DFT results

gas-phase reaction between CoCl2 and SiF2 yielding the insertion product Co(SiClF2)Cl / ωB97X-D3(BJ) (remark: a ground state's spin is unsure) / Hirshfeld atomic charge q(Co) in the product 0.48 e / Hirshfeld atomic charge q(Si) in the product 0.33 e
InSb (space group #216), under (111)[1-10] shear, all other stress components relaxed / DFT-r2SCAN / E_strain at shear strain γ = 1.4% 0.4 meV per atom / E_strain at shear strain γ = 3.5% 2.4 meV per atom / E_strain at shear strain γ = 7% 9.6 meV per atom / E_strain at shear strain γ = 10.5% 21.4 meV per atom / E_strain at shear strain γ = 14% 37.2 meV per atom / E_strain at shear strain γ = 17.5% 56.8 meV per atom
an α-In2Se3-type monolayer of GaInSe2Te (Se-Ga-Te-In-Se from the bottom), the polar form is the one with its fourfold metal below, in the reversed form with its fourfold metal above, on the polar form's lattice / DFT (LDA) (remark: not checked against measurements) / valence-band maximum (VBM) vs. vacuum above the slab -4.717 eV / CBM energy referenced to the top-surface vacuum level -4.579 eV
GaAs (space group F-43m) doped with 3.4×10²⁰ cm⁻³ Tl occupying 1.56% of the Ga sublattice, periodic dopants in the neutral charge state, lattice vectors of the r2SCAN-relaxed undoped host, spin-orbit effects omitted / DFT-r2SCAN (remark: the same calculation in HSE06 missed its lab check) / calculated energy gap change due to doping, between the band edges of host character -0.021 eV
amorphous In-Ga-Zn-O (In:Ga:Zn = 1:2:1), Zn atom (bonded to 5 O; 3.34 Å from the defect) at an O vacancy holding two H (charge 0; as two H on metals; the missing O was bonded to 2 Ga and 1 Zn; nearest metals Ga at 1.7 Å, Zn at 2.6 Å, Ga at 2.6 Å, Ga at 3.1 Å and Ga at 3.1 Å) / LAK on r²SCAN geometries (remark: such values missed their lab check; a learned potential made the glass; includes a lasting rearrangement of the glass) / zinc-67 quadrupolar coupling C_Q 23.9 MHz
product complex of the gas-phase abstraction MoH2(EtCp)2 + OH → MoH(EtCp)2 + H2O, doublet state / ωB97M-V//ωB97X-D3(BJ) (remark: not checked against measurements) / ΔH(298 K) relative to separated reactants -239.6 kJ/mol
amorphous In-Zn oxide (In:Zn = 2:1), Zn atom (bonded to 4 O at 1.89 to 2.10 Å), defect-free, quenched sample 6 / r²SCAN with semicore states (remark: such values missed their lab check; a learned potential made the glass) / zinc-67 quadrupolar coupling C_Q -27.3 MHz
otherwise H-saturated Ge(001)(2×1), reaction SiH3Cl(g) → SiH3* + Cl* (dissociative adsorption; SiH3 goes to the Ge atom and Cl to the Sn atom) at the two atoms of one dimer (bare Ge and bare Sn), 2.56 nm² surface cell / transition-state theory on rev-vdW-DF2//r²SCAN+rVV10 (remark: r2SCAN+rVV10 missed its lab check on barriers; a lower path may exist) / log10 r (r in s⁻¹ per free site), from the gas phase at 1 Torr and 300 °C -1.5 / log10 r (r in s⁻¹ per free site), from the gas phase at 1 Torr and 400 °C -0.9 / log10 r (r in s⁻¹ per free site), from the gas phase at 1 Torr and 500 °C -0.5 / log10 of the surface reaction rate constant in s⁻¹, starting from the adsorbed state, at 300 °C 6.0 / log10 of the surface reaction rate constant in s⁻¹, starting from the adsorbed state, at 400 °C 7.0 / log10 of the surface reaction rate constant in s⁻¹, starting from the adsorbed state, at 500 °C 7.7
Ga2O3 with an amorphous structure, O atom (bonded to 3 Ga; 3.45 Å from the defect) at an O vacancy (charge 0; the missing O was bonded to 3 Ga; nearest metals Ga at 1.7 Å, Ga at 1.7 Å, Ga at 2.1 Å, Ga at 3.1 Å and Ga at 3.2 Å) / LAK on r²SCAN geometries (remark: such values missed their lab check; a learned potential made the glass) / ¹⁷O quadrupolar coupling constant C_Q 5.13 MHz
SiH2I2/bixbyite-In2O3(111) (clean surface), intact molecule, surface coverage 0.56 nm^-2 / ωB97M-V//r²SCAN+rVV10 (remark: not checked against measurements; at best metastable, as a reacted form is lower in r2SCAN+rVV10) / E_slab+ads − E_slab − E_ads,free -1.05 eV
cubic InAs (space group #216), Br substitutional on As, q = +2, n_def = 1 × 10²⁰ cm⁻³, no scattering by free carriers / PBEsol (partly with r²SCAN force constants) + T-matrix and Boltzmann transport (remark: the same calculation in r2SCAN missed its lab check on dopants that give free carriers; the host's gap nearly or wholly closes in this functional) / κ_L (300 K, defect mass perturbation only) 20.8 W m⁻¹ K⁻¹
amorphous In-Ga-Zn-O (In:Ga:Zn = 2:1:2), O atom (bonded to 1 Ga and 2 Zn; 3.02 Å from the defect) at an O vacancy (charge 0; the missing O was bonded to 1 In and 3 Zn; nearest metals Zn at 1.5 Å, In at 1.9 Å, Zn at 2.3 Å, Zn at 2.5 Å and Zn at 3.7 Å) / HSE06 on r²SCAN geometries (remark: such values missed their lab check; a learned potential made the glass) / ¹⁷O quadrupolar coupling constant C_Q 5.21 MHz
the reaction Si2H6* → 2 SiH3* on Si-terminated tetragonal MoSi2(112) precovered with 6.5 Br per nm², 1.24 nm² cell / RPBE//rev-vdW-DF2 (remark: the layer has a lower arrangement that the search missed; the surface itself rearranges; DFT didn't follow the whole path) / transition-state level on the energy profile, with the gas-phase reactant as zero 3.06 eV / difference in gas-referenced transition-state energy between the covered and clean surfaces (covered − clean) 2.12 eV
one Pb atom on substrate-free monolayer 1H-MoTe2 with one vacant Mo site / RPBE on r²SCAN+rVV10 geometries (remark: not checked against measurements; leaving the opening costs more) / barrier to cross the sheet from its most stable binding site 1.48 eV
ordered Hf0.5Zr0.5O2 (space group #7), Ta substitutional on Hf, polar orthorhombic phase, Hf and Zr in alternate (001) planes, charge 0, spin 1/2, about C1 symmetry, nucleus: Hf with 7 O at 2.03 to 2.27 Å, 3.77 Å from the atom with the most spin / DFT-HSE06 (remark: hardly checked against measurements for such a metal; the isotropic part lacks core polarization) / isotropic component of the ¹⁷⁷Hf hyperfine tensor 2.13 MHz / axial part (A∥ − A_iso)/2 of the ¹⁷⁷Hf hyperfine tensor 0.34 MHz
the aqueous half-reaction [PtCl2(OH)2(H2O)2] + 2 e⁻ ⇌ [PtCl2(OH)2]²⁻ + 2 H2O / PBE0-D3(BJ)/SMD//B3LYP-D4 with 12 explicit outer waters (remark: the method's mean absolute error on like measurements is 0.19 V) / standard reduction potential E° versus the standard hydrogen electrode 0.78 V
Cl grain boundary diffusion along the Σ9 (114)[1-10] symmetric tilt boundary in fcc Cu / DFT-PBEsol (remark: the same calculation in r2SCAN missed its lab check) / Cl_Cu–V_Cu pair migration barrier along [1-10] 0.79 eV / Cl_Cu–V_Cu pair migration barrier along [22-1] 1.15 eV / E_m of the Cl interstitial/interstitialcy along [1-10] 0.74 eV
amorphous In-Ga-Zn-O (In:Ga:Zn = 4:1:1), In atom (bonded to 4 O at 2.03 to 2.20 Å), sample 6, generated by quenching, no defect introduced / LAK on r²SCAN geometries (remark: such values missed their lab check, which had only other elements; a learned potential made the glass; the sign means little, as η is near 1) / nuclear quadrupole interaction constant C_Q(¹¹⁵In) -297 MHz
bilayer of boron phosphide on MoSSe (Se-Mo-S from the bottom) midway between AbA Ba and AbA Cb stacking, site letters run upward, cations lowercase and anions uppercase, layers constrained to equal in-plane lattice constants / HSE06-D3(BJ) on r²SCAN+rVV10 geometries (remark: not checked against measurements; sensitive to the layer spacing, which this method didn't relax) / energy difference from the AbA Ba stacking -5.49 meV per unit cell
OH/H-terminated Si(100)-(2×1) (one of each per dimer, all OH on the same side of the dimer row), reaction O-H* + O-InMe2* → (O)2InMe* + CH4 (later ligand exchange; following O-H* + InMe3 → O-InMe2* + CH4; the grafted In is bonded to one O and one OH of the surface), 1.18 nm² supercell / r²SCAN+rVV10 / change in outward dipole moment per cell from the initial surface to the transition state 0.12 e Å / q_Hirshfeld(reacting O) at the TS -0.31 e / q_Hirshfeld(reacting H) at the TS 0.07 e / q_Hirshfeld(reacting In) at the TS 0.65 e / q_Hirshfeld(reacting C) at the TS -0.22 e / change in outward dipole moment per cell from the pre-reaction to the post-reaction surface (any gaseous product removed) 0.11 e Å
interstitially incorporated Ti in amorphous Zr41Si11N48, geometry-optimized from the largest cavities, site average / RPBE on r²SCAN geometries (remark: the same calculation in r2SCAN missed its lab check; a learned potential made the glass; the electronic state varies in some hops; single hops understate the barrier to diffusion) / lowest barrier for a single hop 1.03 eV
wurtzite ZnO, Mg substitutional on Zn next to a Sn substitutional on Zn, charge +1, spin 1/2, about Cs symmetry, nucleus: O with 1 Mg at 2.02 Å, 1 Sn at 2.02 Å and 2 Zn at 2.05 Å, 2.02 Å from the atom with the most spin / r²SCAN on HSE06 geometries (remark: probably depends on the cell's size) / ¹⁷O C_Q -3.35 MHz / Voronoi spin population of the atom 0.065 electrons
Ni_W–H_ad defect pair in a free-standing trigonal-prismatic (2H) WSe2 monolayer / rev-vdW-DF2 (remark: such values missed their lab check) / (0/+1) thermodynamic transition level above the valence band edge 0.12 eV / donor ionization energy (0/+1) 1.48 eV / (+1/0) transition level referenced to vacuum -5.19 eV / acceptor ionization energy (-1/0) 0.98 eV / (-1/0) thermodynamic transition level below the conduction band edge 0.62 eV / (0/-1) transition level referenced to vacuum -4.33 eV
amorphous In-Ga-Zn oxide (In:Ga:Zn = 2:3:1), O atom (bonded to 3 In; 2.85 Å from the defect) at interstitial H (charge -1; as a hydroxyl; nearest metals Ga at 2.5 Å, In at 2.7 Å, In at 2.8 Å, In at 3.0 Å and Ga at 3.0 Å) / HSE06 on r²SCAN geometries (remark: such values missed their lab check; a learned potential made the glass; it may ionize in a larger cell; metals trap two of the electrons, and in HSE06 such forms are almost never as stable as charge +1) / ¹⁷O quadrupolar coupling constant C_Q 4.58 MHz